DFT results

DFT-r2SCAN run on Sr₄Al₂O₈ (P2₁/c, #14), (001) slab finished: surface energy = 0.53 J m⁻²
DFT-r2SCAN run on Y3GaO (Cmcm), (110) surface finished: surface energy = 1.14 J m⁻²
DFT-r2SCAN run on Tb2Fe3Al (R-3m) finished: bulk modulus B = 85 GPa
DFT-r2SCAN run on In₈Zr₁₆ON₇ (P-3m1, #164), spin polarization neglected finished: calculated density = 7.41 g cm⁻³, atomization energy per atom = 5.84 eV per atom, N(EF) = 0.411 per eV per atom